## cubic CdCo2O4 [Fd-3m, #227]
r2SCAN results
calculated band gap: 1.53 eV

## elpasolite Cs2NaLuBr6 [Fm-3m, #225]
HSE06 results
calculated band gap: 5.54 eV